First-principles data

When a Si dangling bond (backed by three Si, a centre of the Pb family) near the interface of SiO2 on Si0.75Ge0.25(110) strained to Si (0.7 Å into the Si0.75Ge0.25 from interface 2, total charge 0, reaction: Si-H + HF → Si-F + H2) is calculated with HSE06 (remark: one path at one site in one model; an end point may not be fully relaxed; the products have a lower arrangement; not checked against measurements), the product-state energy referenced to the isolated neutral passivated defect and gaseous HF is 0.80 eV.